formula, case, method, remark, result
"thermal ALD of nickel on a Ni(111) surface from Ni(iPr-dad)2 (iPr-dad = 1,4-diisopropyl-1,4-diazabutadiene) followed by NH3 and then H2", "doses: 10 Pa for 2 s then 100 Pa for 10 s then 100 Pa for 10 s, with 5 s purges, iPr-dad: 1,4-diisopropyl-1,4-diazabutadiene", a mean-field microkinetic model on r2SCAN+rVV10//rev-vdW-DF2 (worse than guessing on published processes), "this model missed its lab check; the model has no sink for the precursor's carbon, so any that stays limits growth; self-limited growth, with solid C favoured", net number of Ni atoms deposited per unit area per cycle at 200 °C 0.22 atoms/nm²
"thermal ALD of NiSi on Ni/Si-terminated NiSi(010) (axes b < a < c) from NiCl2, then SiCl4, then H2", "doses: 10 Pa for 2 s then 100 Pa for 10 s then 100 Pa for 10 s, with 5 s purges", a mean-field microkinetic model on RPBE//rev-vdW-DF2 (worse than guessing on published processes), "this model missed its lab check; growth may be false or begin too cold, as the functionals may put it too far downhill; growth from the precursor alone may be false; saturation is unsure, as dense layers rebuild the surface; no growth of NiSi; a gap in growth may be false, as a full layer can jam in the model", net number of Ni atoms deposited per unit area per cycle at 200 °C 0.031 atoms/nm²; net number of Si atoms deposited per unit area per cycle at 200 °C 0.00 atoms/nm²
"thermal ALD of NiSi2 on Si-terminated NiSi2(111) from Ni(tmeda)Cl2, then SiH4, then H2", "doses: 10 Pa for 2 s then 100 Pa for 10 s then 100 Pa for 10 s, with 5 s purges, tmeda: tetramethylethylenediamine", a mean-field microkinetic model on r2SCAN+rVV10//rev-vdW-DF2 (worse than guessing on published processes), "this model missed its lab check; growth from the precursor alone may be false; the model has no sink for the precursor's carbon, so any that stays limits growth; some by-products' volatility is assumed; the precursor may be bound too weakly, as this method favours another spin; saturation is unsure, as dense layers rebuild the surface; no growth of NiSi2; that may be false, as this functional puts deposition too far uphill", net number of Ni atoms deposited per unit area per cycle at 200 °C 0.012 atoms/nm²; net number of Si atoms deposited per unit area per cycle at 200 °C 0.0061 atoms/nm²
thermal ALD process for NiAl with Ni(CO)4 as the first precursor and Al(C2H5)3 as the second reactant on Al- and Ni-co-terminated NiAl(110), "doses: 10 Pa for 2 s then 100 Pa for 10 s, with 5 s purges", a mean-field microkinetic model on optB88-vdW//rev-vdW-DF2 (worse than guessing on published processes), "this model missed its lab check; growth from the precursor alone may be false; the model has no sink for the precursor's carbon, so any that stays limits growth; unlimited, CVD-like growth from an endless supply of gas, off the film's composition, with solid C favoured", net number of Ni atoms deposited per unit area per cycle at 100 °C 19 atoms/nm²; net number of Al atoms deposited per unit area per cycle at 200 °C 0.27 atoms/nm²; net number of Ni atoms deposited per unit area per cycle at 200 °C 1000 atoms/nm²; net number of Al atoms deposited per unit area per cycle at 300 °C 0.99 atoms/nm²; net number of Ni atoms deposited per unit area per cycle at 300 °C 3100 atoms/nm²